First-principles data

With DFT-r2SCAN, we obtain for cubic SrPt<sub>2</sub> in Fd-3m a magnetic moment of 0.00 Bohr magnetons per atom.
With DFT-r2SCAN, we obtain for CaAlSiO4(OH) in P212121 a magnetic moment of 0.00 Bohr magnetons per atom.
Calculations on cubic Cs<sub>2</sub>SeF<sub>6</sub> in Fm-3m with r2SCAN+rVV10 yield a magnetic moment of 0.00 Bohr magnetons per atom.
Calculations on Na2Li4S3 in I4/mmm with vdW-DF3-opt2 yield a magnetic moment of 0.00 Bohr magnetons per atom.
Calculations on Sc(CO3)F in Pmma with DFT-HSE06 yield a magnetic moment of 0.00 Bohr magnetons per atom.
With r2SCAN+rVV10, we obtain for rhombohedral SnPo in R-3m a magnetic moment of 0.00 Bohr magnetons per atom.
With DFT-r2SCAN, we obtain for LuAgPb in F-43m a magnetic moment of 0.00 Bohr magnetons per atom.
With DFT-r2SCAN, we obtain for orthorhombic Sc<sub>2</sub>WO<sub>6</sub> in Pnma a magnetic moment of 0.00 Bohr magnetons per atom.
Calculations on LiPt2CuH in P4/mmm with DFT-r2SCAN yield a magnetic moment of 0.00 Bohr magnetons per atom.
Calculations on C54 NbSi2 in Fddd with r2SCAN+rVV10 yield a magnetic moment of 0.00 Bohr magnetons per atom.
With HSE06+D3, we obtain for orthorhombic InTeI in Cmc2<sub>1</sub> a magnetic moment of 0.00 Bohr magnetons per atom.
Calculations on monoclinic Sc<sub>4</sub>OsCl<sub>4</sub> in C2/c with r2SCAN+rVV10 yield a magnetic moment of 0.00 Bohr magnetons per atom.
Calculations on orthorhombic B1 Br4 Na1 in #63 with r2SCAN+rVV10 yield a magnetic moment of 0.00 Bohr magnetons per atom.
Calculations on cubic LiIr<sub>2</sub>Ge in Fm-3m with DFT-r2SCAN yield a magnetic moment of 0.00 Bohr magnetons per atom.
Calculations on Ta2SbS4 in P-3m1 with r2SCAN+rVV10 yield a magnetic moment of 0.00 Bohr magnetons per atom.
Calculations on rhombohedral NbTeCl in R3m with r2SCAN+rVV10 yield a magnetic moment of 0.00 Bohr magnetons per atom.